PBEsol gives eta-AuSn4 in Ccce, orthorhombic a magnetic moment of 0.0 Bohr magnetons per atom.
r²SCAN+U predicts that orthorhombic W3Si2O12 in Pbcn, orthorhombic has an atomic volume of 15 Å³/atom.
r²SCAN+D4 gives orthorhombic SbTeI (100) in Pnma, orthorhombic a surface energy σ of 0.2 J/m^2.
HSE06 predicts that orthorhombic PaCoGe in Pnma, orthorhombic has a calculated bandgap energy of 0.5 eV.